DFT results

crystal	symmetry	case	functional	computed energy gap [eV]
Ag1 O2 Pd1	C2/m	-	DFT-HSE06	1.53
ScBN2	C2/m	(001) surface, 4.9 Å film	DFT-PBEsol	0.00
Co3 Fe1 Ga2 (110)	P4/mmm	slab thickness = 6.0 Å	HSE12s	0.00
Ag2 In2 O1 S3	Pm	-	DFT-r2SCAN	0.97
Co1 Pt2	I4/mmm	-	v2-sregTM	0.00
Ca1 Cu6 Y2 (10-10)	P6/mmm	slab thickness = 12.5 Å	DFT-PBEsol	0.00
Ga1 Sc3 Zn2 (110)	P4/mmm	slab thickness = 7.0 Å	r2SCAN+SOC	0.00
Au3 Ge1 Sc4 (10-10)	R-3m	slab thickness = 6.8 Å	DFT-HSE06	0.00